- Pt2Te2Se3S5 (space group P1): AK13 (remark: doubtful) me* 0.56 mₑ
- AgZn5 (space group P-62m), neutral V(Zn) defect (next to 2 Ag and 10 Zn), 36-atom cell, Zn-rich growth conditions: HSE06 (remark: doubtful: it includes the strain energy of another functional's geometry) formation enthalpy 0.26 eV